Simulation summary

formula; symmetry; theory; result
Cs4Au7Sn2; R-3m; r2SCAN; "wavelength (dip in reflectance) 620 nm; reflectance (dip in reflectance) 29 %"
CuIr2Sc4Zn; R-3m, rhombohedral; r2SCAN; "unscreened plasma energy of free electrons 4.92 eV; lowest plasmon 13.74 eV; plasmonic quality −ε1/ε2 at 633 nm 0.04; sunlight absorbed by an opaque piece 45 %; daylight through a 10 nm film 44 %; width of hyperbolic range 0.00 eV"
ScPt9Ga2; P4/mmm; r2SCAN; resistivity times mean free path along worst axis 16.2 ×10⁻¹⁶ Ω m²
In2Sc; Pnma, orthorhombic; r2SCAN; "mean Bader basin volume (Sc) 13.5 Å³; mean Bader basin volume (In) 27.7 Å³"
AgCl2F2K2; Cmce, orthorhombic; r2SCAN; "largest spin moment within a sphere 0.49 μB; best other order less best altermagnet -29 meV per magnetic atom"
dicopper sulfide; Imm2, orthorhombic; r2SCAN; "absorption of a small sphere in water (400 to 700 nm) 4.1 μm²/μm³; absorption of a small sphere in water (700 to 1350 nm) 1.5 μm²/μm³"
K8O6Pu; R-3, rhombohedral; r2SCAN+rVV10; "electrons per atom (filled shells, O 2p) 4.9; band centre from the Fermi level (filled shells, O 2p) -3.28 eV"
KO13P4Ta; P212121, orthorhombic; r2SCAN; "elastic constant (C11) 88.9 GPa; elastic constant (C12) 19.6 GPa; elastic constant (C13) 13.2 GPa; elastic constant (C22) 149 GPa; elastic constant (C23) 4.3 GPa; elastic constant (C33) 39.7 GPa"